Computed values

| formula | space group | case | functional | result |
|---|---|---|---|---|
| C6H9N5Pd | P-1 | at 8 GPa | DD-r2SCANH | theoretical lowest direct band-gap energy E_dir 5.438 eV |
| monoclinic NiPdCoFe | P2/m, monoclinic | -0.5% biaxial strain parallel to (001) | DFT-PBEsol | volume 12 Å^3/atom |